Computed values

With LAK on r²SCAN geometries, we obtain for an In atom (with a share of the trapped electrons; neighbours O at 2.08, 2.22, 2.28 and 2.59 Å; nearest metal In at 2.84 Å; 2.0 Å from the defect) at an O vacancy (charge 0; the missing O was bonded to 3 In and 1 Ga; nearest metals In at 2.0 Å, In at 2.1 Å, In at 2.3 Å, Ga at 2.6 Å and In at 3.5 Å) in a-In–Ga–Zn–O with cation ratio In:Ga:Zn = 5:1:3 (remark: such values missed their lab check, which had only other elements; a learned potential made the glass; it may ionize in a larger cell) a ¹¹⁵In quadrupolar coupling constant C_Q of -387 MHz and a quadrupolar asymmetry of 0.57. With HSE06 on r²SCAN geometries, we obtain for an In atom (bonded to 5 O; 3.10 Å from the defect) at an O vacancy holding two H (charge 0; as two H on metals; the missing O was bonded to 1 In, 2 Ga and 1 Zn; nearest metals Ga at 1.8 Å, Ga at 2.1 Å, In at 2.1 Å, Zn at 2.6 Å and Zn at 3.6 Å) in a-In–Ga–Zn–O with cation ratio In:Ga:Zn = 1:2:1 (remark: such values missed their lab check, which had only other elements; a learned potential made the glass) a ¹¹⁵In quadrupolar coupling constant C_Q of 263 MHz. Calculations on an In atom (bonded to 5 O; 2.27 Å from the defect) at an O vacancy (charge +2; the missing O was bonded to 3 In and 1 Ga; nearest metals Ga at 1.9 Å, In at 2.3 Å, In at 2.5 Å, In at 2.5 Å and In at 3.4 Å) in amorphous indium-gallium oxide (3:1 In:Ga) with r²SCAN (remark: such values missed their lab check, which had only other elements; a learned potential made the glass; includes a lasting rearrangement of the glass) yield a ¹¹⁵In quadrupolar coupling constant C_Q of -376 MHz and a quadrupolar asymmetry of 0.73. Calculations on an In atom (bonded to 4 O; to 5 O without the defect; 2.71 Å from the defect) at an O vacancy (charge +2; the missing O was bonded to 3 In and 1 Zn; nearest metals Zn at 2.3 Å, In at 2.3 Å, In at 2.4 Å, In at 2.7 Å and Zn at 3.1 Å) in amorphous In-Ga-Zn oxide (In:Ga:Zn = 10:1:1) with r²SCAN (remark: such values missed their lab check, which had only other elements; a learned potential made the glass) yield a ¹¹⁵In quadrupolar coupling constant C_Q of 266 MHz and a quadrupolar asymmetry of 0.52.